Q: What does HSE06-D3//r2SCAN+rVV10 give for AlMe2(OiPr) adsorbed on hydroxylated wurtzite ZnO(0001), with 5.6 bridging OH per nm² (0.92 intact molecules per nm²) (remark: not checked against measurements; the slab has an unscreened polarization field; counts from the monomer, though the vapour can be largely dimers; a bond of the surface opens)?
A: The adsorption energy, defined as E(adsorbate/surface) − E(surface) − E(free adsorbate) is -3.10 eV.

Task: estimate the r2SCAN result for interstitial Co in MoSi$_{2}$ (I4/mmm) (remark: not checked against measurements; may not be converged with the cell's size).
Answer: Co defect formation energy (reference: elemental bulk Co) 2.36 eV

Task: estimate the PBE0-D3(BJ)//ωB97X-D3(BJ) result for the gas-phase formation of BBr(OH)$_{2}$ and HBr from BBr$_{2}$OH and H$_{2}$O by protonolysis (remark: the same calculation in ωB97M-V missed its lab check on activation energies).
Answer: enthalpy barrier at 298 K with respect to the free reactants on the singlet potential energy surface 19.3 kJ mol⁻¹

Task: estimate the DD-PBE0 on HSE06 geometries result for the complex formed by a Sn substitutional on Ga and a Li substitutional on Ga in β-Ga$_{2}$O$_{3}$ (C2/m) (charge 0, spin 1/2, on the Ga site with 6 O at a mean 2.00 Å and the Ga site with 6 O at a mean 2.00 Å, about C1 symmetry, nucleus: Ga with 4 O at 1.81 to 1.90 Å, 1.9 Å from the atom with the most spin) (remark: the isotropic part lacks core polarization).
Answer: A$_{iso}$(⁶⁹Ga) -85.1 MHz and Ga-69 dipolar hyperfine constant A$_{dip}$ (A∥ = A$_{iso}$ + 2A_dip) 2.30 MHz

Task: estimate the rev-vdW-DF2 result for the reaction Ni(CH3C(O)CHC(CH2)O)(acac)* → Ni(acac)* + CH3C(O)CHC(CH2)O* on Al-terminated Ni2Al3(10-11) (acac: acetylacetonate) (remark: this method puts whole depositions too far uphill).
Answer: Δ$_{r}$E for separately adsorbed species -2.04 eV

Task: estimate the HISS result for a Ga dangling bond (backed by three N) with Zn in place of the Ga near the interface of SiO2 on the polar faces of GaN (0.6 Å into the GaN from interface 1, the Ga face, (0001), of GaN against SiO2) (remark: one site in one model; shallow levels aren't counted).
Answer: charge state with the lowest formation energy at every Fermi level in the GaN gap 0.00 e

Task: estimate the HSE06 on r2SCAN+rVV10 geometries result for Y,Ta-codoped polar orthorhombic Hf$_{0.5}$Zr$_{0.5}$O$_{2}$ (Pca2₁) with 6.25% Y and 6.25% Ta on the cation sites ((001) film, in-plane biaxial strain 0%, a single quasi-random Hf$_{14}$Zr$_{14}$Y$_{2}$Ta$_{2}$O$_{64}$ configuration, best (lowest) unconstrained path found for reversing P in 32 f.u.).
Answer: calculated bandgap (at the transition state) 5.32 eV

Q: What does r2SCAN+rVV10 give for the reaction SiH2Cl* + H* → SiH2* + HCl(g) (elimination from an adsorbed fragment; the group's Cl leaves with the other site's H) at two bonded surface atoms (Si-SiH2Cl and C-H) on otherwise hydrogen-terminated 4H-SiC(11$\bar{2}$0) surface (cell area 1.07 nm²) (remark: the reference surface relaxed to a lower form)?
A: The saddle-point distance R(Cl···H) of the bond formed in the reaction is 1.54 angstrom, the saddle-point distance R(Si···Cl) of the bond broken in the reaction is 2.75 angstrom, the saddle-point distance R(C···H) of the bond broken in the reaction is 1.58 angstrom and the lower bound on the magnitude of the TS imaginary frequency is 949 1/cm.

Task: estimate the harmonic transition-state theory on RPBE//rev-vdW-DF2 result for the reaction CH3CH2OH* → CH2CH2OH* + H* on Mo(110) precovered with 4.5 N(CH3)2 per nm² (1.12 nm² cell) (remark: the layer rearranges into a higher form than its reference, and a lower one may exist; the reactant is unbound in this method, so this means little).
Answer: base-10 logarithm of the forward reaction rate constant in s⁻¹ at 200 °C 1.0, base-10 logarithm of the forward reaction rate constant in s⁻¹ at 300 °C 3.0 and base-10 logarithm of the forward reaction rate constant in s⁻¹ at 400 °C 4.4

Q: What does TASK on r2SCAN geometries give for Zn-substituted Ge (Fd-3m, dopant site fraction 3.12%, dopant density 1.4×10²¹ cm⁻³) (periodic dopants in the neutral charge state, undoped r2SCAN lattice vectors, spin-orbit effects omitted, bottom of the conduction band taken at L) (remark: not checked against measurements)?
A: The change in VBM energy due to doping, with the host atom cores as reference is 0.356 eV, the VBM spectral weight is 89 %, the projection of the VBM state onto Zn is 5.6 %, the shift of the conduction band minimum on doping, referenced to the host atomic cores is 0.193 eV, the fraction of spectral weight preserved at the conduction band edge is 92 % and the Zn contribution to the conduction band minimum is 1.2 %.

Q: What does r2SCAN+rVV10 give for the reaction Si-O + H2 → Si-H + H-O of one molecule with one Si-O bond in boron-doped amorphous silica (4 B per 15 Si, Si$_{30}$B$_{8}$O$_{72}$ supercell) (initial adsorbate-free structure, one representative bond, r = 1.62 Å, attacked atom Si (neighbors O ×4), leaving atom O (neighbors Si ×2, bond angle 136°)) (remark: the glass is a bond-switching model)?
A: The partial charge of the attacked silicon from Bader analysis is 3.27 e and the AIM charge on the departing oxygen atom is -1.63 e.

Q: What does rev-vdW-DF2 give for the band of the Al-N stretch of NH2 bonded to Al (the higher in wavenumber of 2 such; one mode per cell) at the reacting site before the step N-H* + MoO2Cl2 → N-MoO2Cl* + HCl on saturated AlN(10$\bar{1}$0) with one Al–NH$_{2}$ bond per topmost Al and one N–H bond per topmost N (0.9 nm² surface cell) (remark: less sure, as it couples to atoms that were held)?
A: The harmonic frequency is 744 1/cm.

Q: What does DD-RSH-CAM give for a W substitutional on Mg in ordered Mg$_{0.25}$Zn$_{0.75}$Se (P$\bar{4}$3m) (ordered phase of the alloy)?
A: The zero-phonon line energy E$_{ZPL}$ for capture of an electron by the defect with charge +2 is 1.74 eV, the Franck-Condon shift d$_{FC}$ for capture of an electron by a center of charge +2 is 0.42 eV, the average phonon energy for electron capture in charge state +2 is 22 meV, the lower bound on the Huang–Rhys factor S for electron capture in charge state +2 is 19.2, the classical activation energy for non-radiative electron capture by a centre of charge +2 is 1.03 eV and the luminescence band maximum for radiative capture of an electron by the defect with charge +2 is 1.32 eV.

Task: estimate the r2SCAN molecular dynamics result for one impact of a neutral 25 eV Cl atom on monolayer of MoS2 (incident along the normal, on a line that passes 1.44 Å from S at the top and 1.89 Å from S at the top, slab at 0 K, depths below the host's highest atom, negative above it) (remark: the total energy wasn't well conserved; one trajectory, not a mean).
Answer: instantaneous projectile kinetic energy (t = 0.8 fs) 25.28 eV, instantaneous projectile kinetic energy (t = 6.1 fs) 25.43 eV, instantaneous projectile kinetic energy (t = 11.5 fs) 25.39 eV, instantaneous projectile kinetic energy (t = 16.9 fs) 24.01 eV, instantaneous projectile kinetic energy (t = 22.6 fs) 18.35 eV and instantaneous projectile kinetic energy (t = 25.5 fs) 14.11 eV

Task: estimate the RPBE on r2SCAN geometries result for vacancy-assisted Cr migration in ScAl (Pm$\bar{3}$m) (on the Sc sublattice, in a pair with one Sc vacancy) (remark: not checked against measurements; the whole cell distorts, so it may depend on the cell's size; an upper bound; activation energies built on it missed their lab check).
Answer: migration barrier in all three dimensions 1.40 eV and energy of the highest solute–vacancy exchange transition state above the lowest-energy solute–vacancy pair 1.32 eV

Task: estimate the RPBE ΔSCF on r2SCAN+rVV10 geometries result for a surface Co atom (bonded to 9 Co, and to C and W of the adsorbate; level with the adsorbate-free surface's top heavy atom) beside the adsorbed product of the step W(CO)5* → W(CO)4* + CO* (earlier: W(CO)6 dissociates at its bond to CO) on clean (0001) surface of cobalt (at a coverage of 1.19/nm²) (remark: its lab check passed, but had no case like this; the product may have lower forms; about the mean of a spin-split line).
Answer: ΔBE(Co 2p3/2) vs. the substrate peak 0.03 eV